Calculated properties

r2SCAN+rVV10 gives a sheet of BiSb3S6 an ionization potential of 6.0 eV.

r2SCAN gives a sheet of CdCoBr4 (+2% biaxial strain in its plane) an ionization potential of 7.0 eV.

HSEsol gives a sheet of SnSe (remark: doubtful) an ionization potential of 5.9 eV.

HSEsol gives a sheet of TiPbCl₃I₃ (-1.6% in-plane biaxial strain) an ionization potential of 7.0 eV.

rSCAN predicts that a sheet of Tl₂ClI (remark: doubtful) has an ionization potential of 5.2 eV.

PBEsol predicts that a sheet of Sn₃Ge₅S₄Se₄ (+1% in-plane biaxial strain) (remark: doubtful) has an ionization potential of 4.7 eV.

PBEsol predicts that a sheet of WZnO₄ (-1% in-plane biaxial strain) has an ionization potential of 7.7 eV.

PBEsol+D3(BJ)+SOC predicts that a sheet of InTe (constrained to the InSe lattice) has an ionization potential of 4.8 eV.

rSCAN gives a sheet of GeSb2SeTe3 (remark: doubtful: the k-points may have missed a band edge, or a crossing of bands) an ionization potential of 5.2 eV.

PBE predicts that a sheet of WSSe (remark: doubtful) has an ionization potential of 5.1 eV.

HSE06 gives a sheet of MoSeTe (remark: doubtful) an ionization potential of 5.9 eV.

HSE06@PBE predicts that a sheet of In₄Se₃S (+0.8% in-plane biaxial strain) (remark: doubtful) has an ionization potential of 6.4 eV.

LDA predicts that a sheet of HfZrSeS3O2 (remark: doubtful) has an ionization potential of 5.3 eV.

r2SCAN gives a sheet of WSeTe (uniaxial ε = +2.25% along the shortest lattice translation) (remark: doubtful) an ionization potential of 5.5 eV.

HSE06@PBE gives a sheet of Mg₂H₂O₃ an ionization potential of 5.1 eV.

WC predicts that a sheet of GeSnSe₄ has an ionization potential of 5.7 eV.

r2SCAN gives a sheet of Mo₂SSe₃ (+1.6% in-plane biaxial strain) (remark: doubtful) an ionization potential of 5.8 eV.

SCAN predicts that a sheet of PdPtSe2S2 (+2.25% uniaxial strain along a shortest lattice vector, other dimensions held) has an ionization potential of 5.6 eV.

r2SCAN predicts that a sheet of Pb2SSe (+0.5% biaxial strain in its plane) (remark: doubtful) has an ionization potential of 4.5 eV.

PBEsol predicts that a sheet of Hf2ZrS4Se2 (+0.8% uniaxial strain along a shortest lattice vector) has an ionization potential of 6.0 eV.

r2SCAN gives a sheet of As₂Te₃ an ionization potential of 4.8 eV.

PBE predicts that a sheet of CdBr₂ (+0.75% in-plane biaxial strain) has an ionization potential of 7.3 eV.

r2SCAN gives a sheet of VSeTe an ionization potential of 5.4 eV.

PBEsol predicts that a sheet of Pt₂SnS₆ has an ionization potential of 6.1 eV.